crystal; symmetry; system; theory; nearest-neighbour Ba–P distance, charge state +2 [angstrom]; Ba dopant offset from the lattice site at q = +2 [angstrom]; nearest-neighbour Ba–P distance, charge state +1 [angstrom]; Ba dopant offset from the lattice site at q = +1 [angstrom]; nearest-neighbour Ba–P distance, charge state 0 [angstrom]; Ba dopant offset from the lattice site at q = 0 [angstrom]
InAl3P4; P-43m; Ba_Al center, alloy with ordered site occupancies; DD-RSH-CAM; 2.97; 0.81; 2.90; 0.81; 2.88; 0.75